When the (100) surface of KNOF2 (Pnma) (13.8 Å film) is calculated with N12 (remark: doubtful: it includes the strain energy of another functional's geometry), the E<sub>surf</sub> is 0.11 J/m2.
When Hf substituting for Pt (Hf<sub>Pt</sub>) in Pt<sub>3</sub>Co (Pm-3m, #221) (1 of 24 replaced) is calculated with r²SCAN, the mean density of states in a window of roughly ±0.4 eV centred on E<sub>F</sub> is 0.732 states/eV per atom, the spin polarization near the Fermi level is -24.46 % and the largest atomic spin magnetic moment is 2.266 μB.
We ran LDA on a neutral P-on-Ga antisite defect (P<sub>Ga</sub>) in AlGaB<sub>2</sub>P<sub>4</sub> (Cm, #8) (supercell size: 32 atoms, reference: pure elements) (remark: doubtful: it includes the strain energy of another functional's geometry) and found that its formation energy is 1.75 eV.
We ran SG4 on Nb substituting for Si (Nb<sub>Si</sub>) in HfCo<sub>2</sub>Si<sub>2</sub> (I4/mmm, #139) (1 of 10 replaced) and found that its mean density of states in a window of roughly ±0.4 eV centred on E<sub>F</sub> is 0.620 states/eV per atom.
We ran GGA-PBEsol on SrBa<sub>4</sub>Te<sub>5</sub> (Fmmm, #69) and found that its calculated widest band gap in the vicinity of the Fermi level is 1.447 eV and its calculated HOMO-LUMO energy gap ΔE<sub>HL</sub> is 1.447 eV.
We ran r2SCAN+rVV10 on a neutral Ti vacancy in Cs2TiBr5I (I4mm) (36-atom cell, from the pure elements) and found that its formation energy is 6.94 eV.
When Mn substituting for Co in RuCo2CuAl4 (C2/m) (1 in 8) is calculated with r2SCAN+rVV10, the substitutional energy is 1.01 eV.
We ran HSE on a (110)-oriented surface of Cu<sub>2</sub>Tl<sub>2</sub>GeTe<sub>4</sub> (Fmm2, #42) (4.1 Å thin film) and found that its calculated bandgap is 1.20 eV.